First-principles data

- Cl scission step SiClOC(CH$_{3}$)(CHC(CH$_{3}$)(O))* → SiOC(CH$_{3}$)(CHC(CH$_{3}$)(O))* + Cl* on the Ni/Si termination of NiSi(111): r2SCAN+rVV10//rev-vdW-DF2 (remark: not checked against measurements; the surface itself rearranges) ΔE of reaction with adsorbates at infinite separation -0.32 eV
- amorphous Ga-Zn oxide (Ga:Zn = 5:1), H atom (of a hydroxyl; nearest O at 0.972 and 2.19 Å; its O has Ga at 1.86 Å (which has 4 O), Zn at 2.15 Å (4 O)) at interstitial H (charge -1; as a hydroxyl; nearest metals Ga at 2.3 Å, Zn at 2.8 Å, Ga at 3.0 Å, Ga at 3.1 Å and Ga at 3.1 Å): LAK on r2SCAN geometries (remark: such values missed their lab check, which had only other elements; a learned potential made the glass; metals trap two of the electrons, and in HSE06 such forms are almost never as stable as charge +1) electric quadrupole coupling constant C_Q of the ²H nucleus 0.280 MHz, η (EFG) 0.06
- LaNi2Al3 (space group Cmcm), r2SCAN structure, axes c < b < a: r2SCAN + Boltzmann transport with a constant mean free path (remark: not checked against measurements) transverse ordinary magnetoresistance Δρ/ρ$_{0}$ (three-axis mean, B × mean free path = 100 T·nm) 2.1 %, transverse ordinary magnetoresistance Δρ/ρ$_{0}$ (three-axis mean, B × mean free path = 1000 T·nm) 53 %, orbital Δρ$_{∥}$/ρ$_{0}$ averaged over three axes at Bℓ = 100 T·nm 1.2 %, orbital Δρ$_{∥}$/ρ$_{0}$ averaged over three axes at Bℓ = 1000 T·nm 19 %
- the reaction SiCl2* → SiCl* + Cl* on Si-terminated TaSi2(10-12): rev-vdW-DF2 (remark: this method missed its lab check; the saddle is mainly another motion than the bond's breaking) activation energy from the adsorbed reactant 0.29 eV, E$_{TS}$ − E(gas-phase reactant) -1.71 eV
- Al-terminated NiAl(100) with one Ni atom 4.3 Å below the surface replaced by Cl: rev-vdW-DF2 vertical offset of Cl above the highest atoms of the clean substrate -3.91 angstrom, displacement Δr of Cl from its nominal lattice site 0.40 angstrom, shortest Cl–Al distance 2.51 angstrom, shortest Cl–Ni distance 2.86 angstrom, Cl Bader charge -1.15 e, maximum host-atom displacement Δr$_{max}$ 0.32 angstrom
- Si(100) slab with Br surface coverage of 5.1 atoms per square nanometre, built from the bare p(2×2) surface with buckled dimers, reaction 1/2 Br2(g) → Br(surface), 1.18 nm² slab cell: HSE06//r2SCAN+rVV10 (remark: r2SCAN+rVV10 missed its lab check on metals) mean energy of reaction for building up this coverage from zero -2.27 eV, mean energy change of the reaction on going from 3.4 nm⁻² to this coverage -2.24 eV
- gas-phase reaction AlH2(acac) → AlH(CH3C(O)CHC(CH2)O) + H2, acac: acetylacetonate: PBE0-D3(BJ) (remark: the same calculation in ωB97M-V missed its lab check) ΔH$_{rxn}$ at 298 K 126.0 kJ mol⁻¹, Δ$_{r}$S(298 K, 1 bar) 110 J/(mol K)
- monoclinic ZrO2 (space group P21/c), Co on Zr's site, in the growth that favours it most, with chemical potentials relative to the elements of -1.77 eV for Co and -9.04 eV for Zr: r2SCAN with HSE06 band edges (remark: not checked against measurements) E$_{form}$ at the VBM (q = -3) 11.69 eV, formation energy (E$_{F}$ = E$_{g}$/2) 1.35 eV
- ScF$_{3}$(100), fivefold site, reaction Sc* + NH3(g) → Sc(NH3)* at a top Sc atom (originally bonded to 5 F), 1.62 nm² slab cell: RPBE//r2SCAN+rVV10 (remark: not checked against measurements) ligand uptake energy (negative = exothermic) -1.20 eV
- MFM capacitor at V = 0 (film: Pca21 Hf$_{0.5}$Zr$_{0.5}$O$_{2}$ (111), both electrodes: Ru (0001)), single-domain ordered-alloy slab with 8 cation planes, hexagonal close-packed ruthenium strained to match it, abrupt contacts, P = 0 for cubic fluorite: HSE06 band edges on the r2SCAN+rVV10 line-up (remark: this method missed its lab check) n-type Schottky barrier with polarisation pointing away from the interface 2.25 eV, Schottky barrier for electrons Φ$_{Bn}$ (P toward the contact) 2.47 eV, φ$_{Bp}$ at the interface where P points from the electrode into the film 3.50 eV, hole barrier Φ$_{h}$ at the interface with positive bound polarization charge 3.27 eV
- bare alpha-Al$_{2}$O$_{3}$ (0001), surface O atom (bonded to 3 Al, and to Si of the adsorbate; 0.1 Å above the adsorbate-free surface's top heavy atom; one of 3 alike) beside reacted Si2Cl6 (split into Cl5Si2 (on Al and O) and Cl (on Al)), adsorbate coverage of 0.73 per nm²: r2SCAN+rVV10 (remark: other products may be lower) smallest bond length d(O–Al) 1.85 angstrom, longest O-Al bond distance 2.25 angstrom, surface–adsorbate O–Si bond length 1.75 angstrom
- gaseous Si(OH)(OEt), name: ethoxo(hydroxo)silicon: ωB97M-V//ωB97X-D3(BJ) (remark: not checked against measurements) first vertical ionization energy 9.35 eV, adiabatic ionization energy 8.70 eV
- Si$_{28}$B$_{6}$P$_{4}$O$_{75}$ model of BPSG with three B and two P for every 14 Si, reaction B-O + H2 → B-H + H-O of one molecule with one B-O bond, minimum from a search over such bonds: r2SCAN on r2SCAN+rVV10 geometries (remark: the same calculation in r2SCAN+rVV10 missed its lab check on reaction energies; the glass is a bond-switching model) energy of the product minus that of the free molecule plus the empty glass 0.48 eV
- gaseous Ni(PF3)2, name: bis(trifluorophosphine)nickel: ωB97M-V without VV10//ωB97X-D3(BJ) (remark: not checked against measurements) average static electronic dipole polarizability 11.7 Å³
- clean W(110) compared with amorphous SiO$_{2}$ with an OH density of 4.1 nm⁻², initial uptake of (cyclopentadienyl)tris(dimethylamido)hafnium after the inhibitor 1-hexyne (100 Pa; a full layer wherever it stays), 10 Pa precursor partial pressure: transition-state theory on rev-vdW-DF2//r2SCAN+rVV10 (no better than guessing on published processes) (remark: this method missed its lab check on sticking probabilities; first steps on ideal surfaces, not a film's selectivity; one patch of a glass that a learned potential made; the slab has a lower form; this approach missed its lab check on selectivity; uptake on W(110) is rough) log10 of the uptake rate ratio of W(110) to SiO$_{2}$ at 150 °C -69.1, log10 of the uptake rate ratio of W(110) to SiO$_{2}$ at 250 °C -58.0, log10 of the uptake rate ratio of W(110) to SiO$_{2}$ at 350 °C -50.4
- electron-induced heterolysis C$_{2}$F$_{5}$Br → CF$_{2}$Br⁺ + CF$_{3}$⁻ in the gas phase, parent molecule: bromopentafluoroethane: r2SCAN-D4//ωB97X-D3(BJ) (remark: not checked against measurements) minimum energy thermochemically required for the reaction at 0 K 10.49 eV
- tetragonal GeO$_{2}$, Ge monovacancy ($\mathrm{V_{Ge}}$), charge 0, spin 1, about Cs symmetry, nucleus: O with 3 Ge at 1.83 to 1.90 Å, 4.49 Å from the atom with the most spin, mean of 2 alike: HSE (remark: a lower, rearranged state exists; the state is in doubt; the ground state is unsure) PAW-sphere p spin population of the atom 0.006 electrons
- first-order saddle point along the gas-phase silylation pathway from AlH(CH$_{3}$)$_{2}$ + SiH$_{4}$ to Al(SiH$_{3}$)(CH$_{3}$)$_{2}$ + H$_{2}$, singlet PES: ωB97X-D3(BJ) length of the forming H–H bond 1.10 angstrom, Mayer bond-order index for the developing H-H bond 0.33
- individual Ru atom on the (111) surface of Ag, not reacted with the substrate: RPBE (remark: the same calculation in r2SCAN+rVV10 missed its lab check) E$_{bind}$ vs. free atom (> 0 if bound) 1.96 eV
- one-monolayer-thick SnS nanosheet adopting the SnS structure type, +4% zigzag strain, transverse lattice parameter fixed, optimized from a polar starting geometry: DFT-LDA (remark: not checked against measurements; the polar form is unstable; another form is lower than the polar one) armchair 2D stress σ$_{ac}$ (positive = tensile) 0.73 N/m, 2D stress in the zigzag direction (tensile positive) 1.72 N/m
- Cu(5 5 7) (space group Fm-3m, #225), unreconstructed (111) vicinal: LDA on rescaled PBEsol geometries (remark: not checked against measurements) surface energy σ 1.9 J m⁻²; vs measured: Cu (Fm-3m): mean surface energy 1.75 J/m² (in ultra high vacuum or helium)
- Ir(CH$_{2}$CCH$_{2}$)(CO)$_{3}$* → Ir(CO)$_{3}$* + CH$_{2}$CCH$_{2}$* on Ir(211): rev-vdW-DF2 (remark: this method missed its lab check) activation energy from the adsorbed reactant 0.36 eV
- zirconium–molybdenum neutral-atom pair in isolation, zero of energy at infinitely separated atoms, lowest electronic state obtained: scalar-relativistic CCSD(T) (remark: not checked against measurements; less sure, as one determinant describes the pair poorly) interaction energy at a separation of 1.8 Å -1.145 eV
- an N vacancy near the interface of Si3N4 on Si(001), 2.1 Å into the amorphous Si3N4 from interface 1, at a site bonded to 3 Si: TASK (remark: one site in one model; shallow levels aren't counted) equilibrium trap charge state with E$_{F}$ at E$_{v}$ of Si 1 e, stable charge state at the Si CBM 0.00 e